Calculated properties

According to PBEsol ΔSCF on r²SCAN+rVV10 geometries, a Ta atom (bonded to 5 Cl, and to O of the surface) of intact adsorbed TaCl5 on pristine monoclinic HfO2(001) (coverage 0.95 × 10¹⁴ cm⁻²) (remark: not checked against measurements; the surface is metastable, as it has a lower form; at best metastable, as a reacted form is lower; less sure for a transition metal in a compound) has a Ta 4f7/2 XPS peak shift in binding energy, referenced to Ta with 5 bonded Cl neighbours in TaCl5 vapour of -1.40 eV. At the r²SCAN+rVV10 level, the reaction SiH3* → SiH2* + H* (decomposition of an adsorbed fragment; the group's H moves to a surface Si atom that is two bonds from its site) at the two atoms of one dimer (Si-SiH3 and Si-H) on otherwise clean Si(001)-2×1 at ε∥ = +3.0% (cell cross-section 2.51 nm² parallel to the surface) (remark: this method missed its lab check on barriers; a bare dimer is flat rather than buckled in some state; a spin crossing wasn't calculated; its electronic state is in doubt; on this stretched face a flat dimer may be lower) shows an activation energy of the reverse reaction of 0.45 eV. According to r²SCAN + Landauer transport, Mn at the Σ3(111)[1-10] coherent twin boundary in fcc Ir (Ir-site substitution, solute areal density 3.12 nm⁻²) (remark: this method missed its lab check on pure metals' clean boundaries; what a magnetic solute adds depends strongly on the functional; may not be converged) has a specific resistance, ↑ spin channel only of 0.514 fΩ m² and a spin-down RA product of 0.779 fΩ m². At the LAK on r²SCAN geometries level, an In atom (bonded to 5 O; 2.58 Å from the defect) at interstitial H (charge +1; as a hydroxyl; nearest metals In at 2.6 Å, In at 2.6 Å, Zn at 2.7 Å, In at 2.8 Å and In at 3.3 Å) in amorphous In-Ga-Zn oxide (In:Ga:Zn = 10:1:1) (remark: such values missed their lab check, which had only other elements; a learned potential made the glass) shows a C_Q (e²qQ/h) of ¹¹⁵In of 244 MHz. According to r²SCAN with HSE06 band edges, a S substitutional on As in Al8SbAs7 in No. 216 (ordered alloy, 24g site, 4 Al nearest neighbours at a mean 2.47 Å, under the growth conditions most favourable to the defect, Δμ_S = -2.07 eV, Δμ_As = -1.25 eV) (remark: not checked against measurements) has a formation energy in the +1 charge state with the Fermi level at the valence band maximum of -0.52 eV, a formation energy in the -1 charge state with the Fermi level at the valence band maximum of 3.04 eV and a defect formation energy E^f for a mid-gap Fermi level of 0.31 eV. At the LAK on r²SCAN geometries level, an O atom (bonded to 1 In and 3 Zn; 2.69 Å from the defect) at an O vacancy (charge +2; the missing O was bonded to 1 In and 3 Zn; nearest metals Zn at 2.4 Å, Zn at 2.5 Å, Zn at 2.7 Å, Zn at 3.1 Å and In at 3.1 Å) in a-InZnO (In:Zn = 1:5) (remark: such values missed their lab check; a learned potential made the glass; includes a lasting rearrangement of the glass) shows a nuclear quadrupole coupling constant C_Q of ¹⁷O of -1.97 MHz. At the TASK on r²SCAN+rVV10 geometries level, 2H-phase WSe2 (P63/mmc) with 2.08% S-for-Se substitution (dopant concentration 6.7×10²⁰ cm⁻³) (bulk layered host at its undoped r2SCAN+rVV10 lattice constants, regularly spaced neutral dopants, without spin-orbit effects) (remark: not checked against measurements) shows an impurity scattering potential for electrons (rms matrix element times cell volume) at q = 0.64 Å⁻¹ and 0.01 eV from the conduction band edge of 8 eV Å³. At the PBE0-D3(BJ) on r²SCAN+rVV10 geometries level, one triplet O2 molecule in amorphous As2Se3 (at one cell's bottleneck, centred 1.57 Å from the nearest atom of the undisturbed glass, closest contact O to As 2.91 Å) (remark: not checked against measurements; a learned potential made the glass; the search can miss sites where the gas takes an electron or reacts; one of the path's saddles is unconfirmed, so the barrier may be too low) shows an activation energy of permeability (peak of the lowest-barrier path across the glass, gas-phase reference) of 0.70 eV and an ETS − E_min for diffusion (TS: highest point of the easiest path through the glass, min: lowest-energy site) of 0.86 eV. According to r²SCAN+rVV10, the band of the in-plane vibration of H bonded to three Mo (mixed with the up-and-down vibration of H bonded to three Mo; the lower in wavenumber of 2 such; one mode per cell) at the reacting site after the step Et* → CH2=CH2* + H* (earlier: Et is adsorbed alone) on bare (110)-oriented Mo (cell covering 1.1 square nanometres) (remark: not checked against measurements; the product may have lower forms) has an absolute IR intensity A per cell (E-field perpendicular to the surface) of 0.1 km/mol. According to r²SCAN + T-matrix, a Fe substitutional on Mg in periclase (MgO) (+1 charge state with 5 unpaired e⁻) (remark: not checked against measurements; the defect's scattering is probably a little low; a charged defect's resonance can depend on the cell's size; leaves out scattering by the defect's spin or reorientation) has a lowest resonance frequency of phonon scattering from scattering phase shifts, sharp and broad resonances alike of 6.5 THz. At the optB88-vdW on rev-vdW-DF2 geometries level, an ordered monolayer of the phosphonic acid C8H19O3P (R-PO(OH)2 → RPO3* + H2, R = octyl) on Ni(111) (clean surface) (3.21 molecules/nm², 1 per cell) (remark: not checked against measurements; noisy by about 0.05 eV) shows a surface work function prior to functionalisation of 5.39 eV. According to HSE06 on r²SCAN geometries, an O atom (bonded to 3 Ga at 1.84 to 2.03 Å) in amorphous Ga2O3 (defect-free, quenched sample 5) (remark: such values missed their lab check; a learned potential made the glass) has a nuclear quadrupole coupling constant C_Q of ¹⁷O of 5.85 MHz.